crystal, space group, case, functional, remark, result
reduced-density amorphous InGaZnO4 (ρ = 4.75 g cm⁻³), -, "H atom (neighbours Ga at 1.63 Å (which has 3 O), In at 1.89 Å (4 O); nearest O at 2.72 and 2.76 Å) at an O vacancy holding one H (charge 0; as H on metal; the missing O was bonded to 2 In and 1 Ga; nearest metals Ga at 1.7 Å, In at 1.9 Å, Ga at 3.3 Å, In at 3.4 Å and Zn at 3.7 Å)", LAK on r2SCAN geometries, a learned potential made the glass; this form is never the stable one in HSE06, s-like net spin within the atom's PAW radius 0.002 electrons
gaseous V(SiH3)Cl3⁺, -, "triplet, rearranged, cation of: trichloro(silyl)vanadium", ωB97X-D3(BJ), -, V–Si distance 3.392 Å; shortest vanadium–chlorine distance 2.096 Å
neutral Y atom interacting with a neutral La atom in vacuum, -, "lowest electronic state found, head-on collision, by centre-of-mass energy", scalar-relativistic r2SCAN, not checked against measurements, distance of closest approach r0 at E = 300 eV 0.969 Å; distance of closest approach r0 at E = 1000 eV 0.704 Å; distance of closest approach r0 at E = 3000 eV 0.504 Å
O interstitial in an amorphous In-Ga mixed oxide (In:Ga = 1:2 by moles of metal), -, "at a site where it rests at charge 0 as a peroxide ion, with O bonded to Ga at 1.83 Å, In at 2.26 Å, and O bonded to In at 2.14 Å, In at 2.45 Å", r²SCAN, "a learned potential made the glass; not checked against measurements, and a related check on crystals missed; the RPA puts such levels lower in energy; one site in one model; includes a lasting rearrangement of the glass", (0/-2) thermodynamic transition level below the conduction band edge 1.08 eV
amorphous In-Ga oxide (In:Ga = 1:1), -, "In atom (bonded to 6 O at 2.07 to 2.45 Å), defect-free, quenched sample 2", LAK on r2SCAN geometries, "such values missed their lab check, which had only other elements; a learned potential made the glass", indium-115 quadrupolar coupling C_Q -231 MHz
amorphous Si3N4 with 4.3 NH2 and 4.3 NH per nm², -, "reaction N-H* + Ru(tmm)(CO)3 → N-Ru(CO)3(tmm·H)* (Ru(tmm)(CO)3 = tricarbonyl(trimethylenemethane)ruthenium), 1.16 nm² cell, gas at 10 Pa", transition-state theory on HSE06-D3(BJ)//r2SCAN+rVV10, "r2SCAN+rVV10 missed its lab check on sticking probabilities; its edge-sharing tetrahedra may be unusually reactive; one patch of a glass that a learned potential made; the adsorbed and transition states count from slightly different forms of the surface; the product can fall back, so it assumes a further step that takes 1 s; the reference surface relaxed to a lower form; the saddle may be that of another motion; the slab has a lower form; with estimated vibrations", "log₁₀ of the net reaction rate per surface site (s⁻¹) at 150 °C, side reactions ignored -8.6; log₁₀ of the net reaction rate per surface site (s⁻¹) at 250 °C, side reactions ignored -9.6; log₁₀ of the net reaction rate per surface site (s⁻¹) at 350 °C, side reactions ignored -10.2; log₁₀ of the net reaction rate per surface site (s⁻¹) at 450 °C, side reactions ignored -10.6"
gaseous RuH2Cl, -, name: chlorodihydridoruthenium, PBE0-D3(BJ)//ωB97X-D3(BJ), not checked against measurements, anion VDE 2.33 eV
C_3≡Si• defect near the interface of SiO2 on the polar faces of 4H-SiC, -, "0.8 Å into the 4H-SiC from interface 1, the Si face, (0001), of 4H-SiC against SiO2, total charge 0, reaction: Si• + NH3 → Si-NH2 + H", r2SCAN+rVV10, one path at one site in one model; an end point may not be fully relaxed; the path dips below its start; not checked against measurements, energy change from the isolated neutral dangling bond and gaseous NH3 to the initial state -0.14 eV
Nb4B3C2, Cmcm, "r2SCAN structure, axes c < a < b", GGA-PBEsol, -, ⟨vF⟩ 5.57 ×10⁵ m/s
bare (110) surface of rutile TiO2, -, "reaction Ti(OCH3)4* + 4 H* (on O) → Ti vacancy holding 4 H + Ti(OCH3)4(g) at a top Ti atom (originally bonded to 5 O), 1.15 nm² cell", ωB97M-V//r2SCAN+rVV10, not checked against measurements; a state may be metastable; sensitive to the slab's thickness, E_des of the etch product 3.34 eV
added copper atom in amorphous SiOₓ at x = 1.75, -, "charge +1, mean over cells", RPA on r2SCAN's orbitals, not checked against measurements; the glass is a bond-switching model; from 1 of 2 cells, correction to the r2SCAN barrier for migrating 10 Å from the lowest-energy site 0.00 eV
"Cl⁻ formation from gaseous OsOCl3 by electron-induced ion-pair dissociation, leaving OsOCl2⁺", -, -, B2GP-PLYP-D3(BJ)//ωB97X-D3(BJ), not checked against measurements, thermochemical reaction threshold ΔE(0 K) 8.13 eV
monoclinic ZrO2, P2_1/c, "Te at the O position, on the O site with 4 Zr neighbours at a mean 2.21 Å, net spin 0 μB at charge +4 and 1 μB at charge +3", r²SCAN, it has rearranged away from the named sites; one charge is never the lowest (negative U); such values missed their lab check, FWHM at 0 K of the luminescence from electron capture by a centre of charge +4 0.48 eV
bimolecular oxidative-addition reaction between Rh(CH2CHCH2)(CO)2(g) and H2(g) producing RhH2(CH2CHCH2)(CO)2(g), -, -, ωB97X-D3(BJ), -, "q(Rh) (Hirshfeld, reactant 1) 0.16 e; hydrogen-hydrogen internuclear separation in the reacting bond of the second reactant 0.76 Å; Mayer bond index of the reacting H–H bond of the second reactant 1.00"
the gas-phase reaction TiCp(OEt)3 → TiCp(OEt)2 + OEt, -, -, r2SCAN-D4//PBE0-D3(BJ), not checked against measurements, bond strength as the dissociation enthalpy at T = 298 K 355.7 kJ mol⁻¹
m-HfO2, -, "Rh at the Hf position, net spin 0 μB at charge -1 and 1 μB at charge -2", DD-r2SCAN, "the host also self-traps holes; such barriers missed their lab check, and real ones can be far lower", "classical h⁺ capture barrier (CCD curve crossing, q_initial = -2) 2.26 eV; Marcus barrier for valence-band hole capture by the -2 charge state 1.71 eV"
gaseous PCl2(NEt2), -, name: dichloro(diethylamino)phosphine, ωB97X-D3(BJ), -, shortest central atom–ligand distance d(P–Cl) 2.068 Å; longest center-to-ligand P–Cl distance 2.088 Å; P–N distance 1.647 Å; angle between two P–Cl bonds 97 deg; smallest Cl–P–N bond angle 102 deg; largest Cl–P–N bond angle 104 deg
Sn-doped polar orthorhombic Hf0.5Zr0.5O2 (Pca2₁) with Sn on 6.25% of cation sites, -, "stress-free, one quasi-random Hf15Zr15Sn2O64 cell, uniform polarization reversal through the tetragonal structure", r2SCAN+rVV10, -, V/N_cation at the transition state 33.64 Å3; computed band gap Eg (at the transition state) 4.55 eV
8-layer stack of BN in Ab Bc Ca Ab Bc Ca Ab Bc stacking, -, "sites lettered from the bottom, anions in capitals", optB86b-vdW, not checked against measurements, Ev vs. top-surface vacuum level -4.990 eV; conduction band edge with respect to the vacuum level above the slab -1.556 eV
gas-phase ligand exchange between AlF3 and SiH2I2 to form AlF2I and SiH2FI, -, -, ωB97X-D3(BJ), -, "length of the reacting Al–F bond in the first reactant 1.64 Å; Mayer's bond order for the reacting aluminum-fluorine bond in the first-listed reactant 1.15; q(Al) (Hirshfeld, reactant 1) 0.86 e; R_Si–I (reacting bond in reactant 2) 2.41 Å; MBO of the reacting Si–I bond in reactant 2 1.18; Hirshfeld partial charge on the Si atom of the second reactant 0.24 e"
surface-hydroxylated (0001) α-Al2O3 (areal density of bridging OH = 15.3 nm⁻²), -, "F atom (in a molecule with no bond to the surface; bonded to C; one of 6 alike) of intact adsorbed hexafluoroacetylacetone (enol), coverage 0.73 per nm²", r2SCAN+rVV10, "at best metastable, as a reacted form is lower", F-C bond distance 1.35 Å; vertical position with respect to the top non-H surface atom prior to adsorption 4.6 Å
surface decomposition of AlH3Br* to AlH3* + Br* on the Al termination of Al3Ta(110), -, -, rev-vdW-DF2, this method puts whole depositions too far uphill, "reaction energy E_rxn, non-interacting separate adsorbates -0.08 eV"
"bare (010) surface of NiSi (space group Pnma, b < a and b < c)", -, "C atom (bonded to 3 H and C) of intact adsorbed acetic acid, coverage 0.89 per nm²", r2SCAN ΔSCF on r2SCAN+rVV10 geometries, "not checked against measurements; the thin slab distorts; the surface is metastable, as it has a lower form; at best metastable, as a reacted form is lower", "work-function-corrected C 1s BE shift (adsorbate-free surface Φ added) relative to C bonded to 3 H and C in gas-phase AcOH -2.14 eV; C 1s core-level shift in the initial-state approximation (referenced to C bonded to 3 H and C in gas-phase AcOH, with the pre-adsorption work function added) 0.00 eV; core-hole screening contribution to the C 1s XPS shift from C coordinated to 3 H and C in AcOH vapor with the pre-adsorption surface work function added -2.14 eV"
wurtzite AlN, P6_3mc, "H at an interstitial site, charge -1, no free-carrier scattering, 1e20 defects/cm³, 300 K, relaxation-time approximation", PBEsol (partly with r2SCAN force constants) + T-matrix and Boltzmann transport, the same calculation in r2SCAN missed its lab check on dopants that give free carriers; the defect's scattering is probably a little low, upper cutoff frequency for 50% of the cumulative phonon thermal conductivity 4.4 THz; phonon mean free path ℓ at which the normalised accumulated κ is 50% 320 nm